* HfN [Fm-3m], Ir migration by the vacancy mechanism, on Hf's site, paired with a vacancy of Hf: r²SCAN (remark: not checked against measurements; activation energies built on it missed their lab check) E_m (3D) 2.83 eV, peak energy of the highest impurity–vacancy exchange step, measured from the most strongly bound impurity–vacancy pair 0.68 eV
* IrO2 [P42/mnm], Rh migration by the interstitial mechanism: r²SCAN (remark: not checked against measurements) migration barrier E_m (∥ [001]) 0.15 eV, E_m (3D) 1.89 eV, formation energy of the highest transition state for Rh migration, referenced to bulk Rh 5.06 eV
* cubic Au [#225], Cu diffusion via vacancies, on the Au sublattice, in a pair with one Au vacancy: PBEsol on r²SCAN geometries (remark: not checked against measurements) E_m (3D) 0.65 eV, peak energy of the highest impurity–vacancy exchange step, measured from the most strongly bound impurity–vacancy pair 0.65 eV, vacancy–solute binding energy, positive for attraction 0.02 eV
* zinc-blende GaAs, interstitial Cl (Cl_i) diffusion, path: the lowest for long-range travel, charge -1: GGA-PBEsol migration energy ΔE_m 0.78 eV
* cubic Ni3Si [#221], Fe diffusion via vacancies, on the Ni sublattice, in a pair with one Ni vacancy: optB86b-vdW on r²SCAN geometries (remark: not checked against measurements; an upper bound; activation energies built on it missed their lab check) E_m (3D) 0.99 eV, peak energy of the highest impurity–vacancy exchange step, measured from the most strongly bound impurity–vacancy pair 0.74 eV
* hexagonal WC [#187], interstitial Zn (Zn_i) diffusion: optB86b-vdW on r²SCAN geometries (remark: not checked against measurements) E_m in the (001) plane 2.85 eV, upper bound on the barrier to 3D long-range migration, E_m 5.48 eV, formation energy of the highest transition state for Zn migration, referenced to bulk Zn 10.24 eV
* hexagonal TaN [#187], Mn diffusion via vacancies, on the N sublattice, in a pair with one N vacancy: RPBE on r²SCAN geometries (remark: not checked against measurements; activation energies built on it missed their lab check) E_m in the (001) plane 3.69 eV, peak energy of the highest impurity–vacancy exchange step, measured from the most strongly bound impurity–vacancy pair 2.74 eV
* cubic ZrC [#225], Ag diffusion via vacancies, on the C sublattice, in a pair with one C vacancy: PBEsol on r²SCAN geometries (remark: not checked against measurements; activation energies built on it missed their lab check) E_m (3D) 3.25 eV, peak energy of the highest impurity–vacancy exchange step, measured from the most strongly bound impurity–vacancy pair 2.03 eV
* hexagonal NbN [#187], interstitial Os (Os_i) diffusion: RPBE on r²SCAN geometries (remark: not checked against measurements) E_m in the (001) plane 1.23 eV, E_m (3D) 2.37 eV, formation energy of the highest transition state for Os migration, referenced to bulk Os 12.50 eV
* Ta5N6 [P63/mcm], Si migration by the interstitial mechanism: HSE06 on r²SCAN geometries (remark: not checked against measurements; a lower path may be missing; may be a little too low, as the path may rely on the cell's periodic images; a hybrid on so coarse a k-mesh is unreliable in a metal) E_m in the (001) plane 2.92 eV
* hexagonal Zr [#194], vanadium diffusion via vacancies, on the Zr sublattice, in a pair with one Zr vacancy: optB86b-vdW on r²SCAN geometries (remark: not checked against measurements) E_m in the (001) plane 0.66 eV, upper bound on the barrier to 3D long-range migration, E_m 0.73 eV, peak energy of the highest impurity–vacancy exchange step, measured from the most strongly bound impurity–vacancy pair 0.66 eV, vacancy–solute binding energy, positive for attraction 0.03 eV
* diffusion of the interstitial C along the Σ5 (210)[001] symmetric tilt grain boundary in fluorite NiSi2: r²SCAN (remark: not checked against measurements) [001] migration barrier 2.32 eV, [1-20] migration barrier 2.32 eV, lowest activation energy for migration along the boundary minus that in the bulk 1.76 eV, migration barrier in the easiest direction minus the bulk's, plus the segregation energy -1.13 eV